Task: estimate the PBEsol result for YScAg (I4mm, #107) (remark: doubtful).
Answer: electrical resistivity at 300 K 131.3 uOhm cm

Q: What does PBEsol give for W5Al (Cmmm, #65)?
A: The electrical resistivity at 300 K is 55.7 uOhm cm.

Task: estimate the PBEsol result for MgScPtRh (F-43m).
Answer: electrical resistivity at 300 K 8.2 uOhm cm

Q: What does PBEsol give for Ti3AgN2 (P63/mmc)?
A: The electrical resistivity at 300 K is 38.7 uOhm cm.

Q: What does PBEsol give for Zr4AgSnC2 (P-6m2, #187)?
A: The electrical resistivity at 300 K is 36.1 uOhm cm.

Q: What does r²SCAN give for NbMoSi (Ima2, #46)?
A: The electrical resistivity at 300 K is 46.3 uOhm cm.

Task: estimate the PBEsol result for Hf3NbC4 (P4/mmm, #123).
Answer: electrical resistivity at 300 K 19.0 uOhm cm

Task: estimate the r²SCAN result for YNiGe (P4/nmm, #129).
Answer: electrical resistivity at 300 K 99.1 uOhm cm